Simulation summary

GaN, complex of a substitutional Sc impurity at the Ga site and a substitutional Fe impurity at the Ga site (ScGa–FeGa), charge +1, spin 2, about C1 symmetry, nucleus: Ga with 4 N at 1.93 to 1.99 Å, 3.19 Å from the atom with the most spin by PBEsol on HSE06 geometries (remark: the isotropic part lacks core polarization) => isotropic hyperfine parameter a(⁶⁹Ga) 15.9 MHz, dipolar hyperfine coupling T(⁶⁹Ga) (A∥ = A_iso + 2T) 1.86 MHz
H:Si(100)-2×1 with both atoms of every dimer singly terminated, reaction Si-H* + ZrI4 → Si-ZrI3* + HI (ligand exchange on a hydrogen-ended surface), 1.18 nm² cell by transition-state theory on HSE06-D3(BJ)//r2SCAN+rVV10 (remark: not checked against measurements) => log10 of the reaction rate per free site (s⁻¹) from the gas phase at 1 Torr and 100 °C -9.0, log10 of the reaction rate per free site (s⁻¹) from the gas phase at 1 Torr and 200 °C -7.2, log10 of the reaction rate per free site (s⁻¹) from the gas phase at 1 Torr and 300 °C -5.9, log10 of the reaction rate per free site (s⁻¹) from the gas phase at 1 Torr and 400 °C -5.0, log10 surface reaction rate constant (s⁻¹, from the adsorbed state, 100 °C) -6.5, log10 surface reaction rate constant (s⁻¹, from the adsorbed state, 200 °C) -2.5
AlN, complex of a substitutional Sc impurity at the Al site and a substitutional Mg impurity at the Al site (ScAl–MgAl), charge 0, spin 1/2, about Cs symmetry, nucleus: N with 3 Al at 1.90 to 1.91 Å and 1 Mg at 2.21 Å, with the most spin by r2SCAN on HSE06 geometries => ¹⁴N quadrupole coupling constant e²qQ/h 4.11 MHz, net spin within the atom's Voronoi cell 0.538 electrons
an O vacancy near the interface of orthorhombic Hf0.5Zr0.5O2(100) on amorphous Al2O3, 2.9 Å into the amorphous Al2O3 from interface 2, at a site bonded to 3 Al by TASK (remark: one site in one model; a metastable level in HSE06; the same calculation in HSE06 missed its lab check) => ε(+1/0) above the valence band of orthorhombic-phase Hf0.5Zr0.5O2 3.81 eV
WO adsorbed on Si-terminated tetragonal WSi2(112) precovered with 12.1 O per nm², 1.24 nm² cell by rev-vdW-DF2 (remark: the surface itself rearranges; the layer rearranges into a higher form than its reference, and a lower one may exist; may include a further rebuilding of the surface) => q_ads (Bader) -0.72 e, change in work function due to adsorption 0.12 eV, harmonic ν_max of the adsorbate 682 cm⁻¹
amorphous As2Se3, reaction As-As + HF → As-F + H-As of one molecule with one As-As bond, at one 2.51 Å bond picked as typical, with the attacked As bonded to 2 Se and 1 As, and the leaving As to 2 Se and 1 As at angles of 94° and 101° to the bond by r2SCAN+rVV10 (remark: not checked against measurements; a learned potential made the glass) => relative energy ΔE of the reactant complex (free gas + empty glass = 0) -0.30 eV
Pca2_1 Hf0.5Zr0.5O2 (001) slab in vacuum (6 cation layers), polar axis c, Hf and Zr in alternate planes, with 1 × (NH2⁻ added on the positive face and H⁺ added on the negative face) per 26 Å² cell by PBEsol on r2SCAN+rVV10 geometries (remark: not checked against measurements; rough, as the bare film leaves this phase) => reaction energy ΔE per +/− charge pair deposited on the surfaces of the adsorbate-free slab, with NH3 as reactant (negative if downhill) -0.169 eV
BAs (F-43m) with 3.12% of the As atoms replaced by Si (1.1×10²¹ cm⁻³), periodic array of neutral dopants, at the undoped r2SCAN lattice, no spin-orbit coupling by HSE06 on r2SCAN geometries (remark: not checked against measurements) => EF depth below EV (undoped host in the RBA, same hole density p) 0.385 eV, g(EF) of the undoped host in the rigid-band model at equal hole concentration 4.7e+21 per eV per cm³